Computed values

* ordered Hf0.5Zr0.5S2 (C2/m), ultrathin sheet, 2 monolayers: PBEsol electron affinity χ 5.42 eV
* Bi2Sb2SeTe2S3, sheet: PBE0@PBE electron affinity χ 4.52 eV
* β-TaNO(010) surface, 10.1-Å-thick slab: r2SCAN electron affinity χ 2.35 eV
* BiSbS3 (Cm), ultrathin sheet, 2 monolayers: PBE+D3(BJ) (remark: doubtful) electron affinity χ 5.30 eV
* ordered Hf0.5Ti0.5O2(100) surface (Pmma), 7.8-Å-thick slab: PBE electron affinity χ 4.18 eV
* ordered Mg0.5Zn0.5Se(10-10) surface (P63mc), 10.8-Å-thick slab: PBE+D3(BJ) electron affinity χ 3.90 eV
* Sn2GeSeTe2(11-20) surface (P3m1), 4.3-Å-thick slab: TPSS electron affinity χ 3.73 eV
* In2GaAsP2(010) surface (Cc), 6.2-Å-thick slab: PBEsol electron affinity χ 4.81 eV
* ordered Ge0.25Si0.75(010) surface (Pmn21), 7.8 Å thick hydrogen-passivated film: PBE electron affinity χ 3.50 eV
* Mg6SeTe5 (P-3m1), (10-10) surface, 3.6 Å film: revPBE electron affinity χ 3.63 eV
* rutile hafnium(IV) oxide(001) surface, 9.6-Å-thick slab: PBEsol electron affinity χ 2.12 eV [experimental value: HfO2 (phase not stated): electron affinity 2.7 eV]
* Bi2Sb2Se3Te3 (Cm), (010) surface, 4.2 Å film: PBE electron affinity χ 3.57 eV